First-principles data

Compound & Space group & Method & Calculated lowest direct band-gap energy E$_{dir}$ [eV] \\
\hline
Sc2AlN3 & Immm & TASK & 2.477 \\